DFT results

Q: What does r2SCAN+rVV10 give for trigonal Li2Pt(OH)6 (P-3)?
A: The mass density is 4.74 g/cc, the ΔE vs. competing phases is -4 meV/atom and the cohesive energy (E_coh) is 3.97 eV atom⁻¹.